Computed values

CsAg2IBrCl [Pmmn], 2 + 2 superlattice
functional: DFT (PBEsol)
formation enthalpy: -0.90 eV/atom